Simulation summary

transition-state theory on HSE06-D3(BJ)//r²SCAN+rVV10 run on a-SiO2 (4.1 OH/nm²), trimethylaluminium adsorbed on a full inhibitor layer of (dimethylamino)trimethylsilane (bound by SiMe3(NMe2) + H* → SiC3H9* + C2H7N; 2.8 per nm²), less one molecule per cell,, 1.45 nm² of surface per supercell (remark: not checked against measurements; one patch of a glass that a learned potential made; the slab has a lower form; with estimated vibrations) finished: Arrhenius parameter E_a of molecular desorption at 250 °C = 0.90 eV, log10 of the molecular desorption rate constant in s⁻¹ at 150 °C = 8.5, log10 of the molecular desorption rate constant in s⁻¹ at 250 °C = 10.5, log10 of the molecular desorption rate constant in s⁻¹ at 350 °C = 11.9